Formula & Space group & Method & Remark & Computed energy band gap [eV] & observed \\
\hline
MgAl$_4$ON$_4$ & #160 & HSE06+D3 & - & 5.91 & - \\
CsPd$_2$Rh$_2$O$_8$ (cesium palladium rhodium oxide) & #84 & DFT (r2SCAN) & - & 0.00 & - \\
Ca$_3$Sb$_2$Br$_6$ & #166 & hybrid DFT (HSE06) & - & 2.06 & - \\
Li$_2$AuSc$_2$O$_4$Cl & #166 & hybrid DFT (HSE06) & - & 3.24 & - \\
CsCdHfPSe2 & Cmcm & DD-r²SCANH with spin-orbit coupling & - & 1.09 & - \\
Li$_4$Ba$_3$Si$_2$N$_6$ & #12 & hybrid DFT (HSE06) & - & 2.65 & - \\
KBa7Sr7Gd(O2)16 & P1 & hybrid DFT (HSE06) & - & 4.72 & - \\
Cs$_4$Na$_3$CaSbTe$_3$ & #11 & r²SCAN+rVV10 & - & 2.17 & - \\
intermetallic YZrRe$_2$Os$_2$ & #156 & DFT (r2SCAN) & - & 0.00 & - \\
A-type Y$_2$O$_3$ & #164 & G0W0 with spin-orbit coupling & - & 6.33 & Y2O3 (cubic, Ia-3): band gap = 5.6 eV \\
Pr$_2$Si$_2$O$_7$ & #2 & hybrid DFT (HSE06) & 4f levels left out & 6.36 & - \\
NaAgGeF$_6$ & #150 & hybrid DFT (HSE06) & - & 4.60 & - \\
Ge$_3$As$_2$Te$_6$ & #186 & hybrid DFT (HSE06) & - & 0.35 & - \\
Co3PtN & Pm-3m & DFT (r2SCAN) & - & 0.00 & - \\
Li2SiTeSe2 & Cmc21 & hybrid DFT (HSE06) & - & 2.84 & - \\
Ir$_2$SiO$_6$ & #65 & hybrid DFT (HSE06) & - & 0.00 & - \\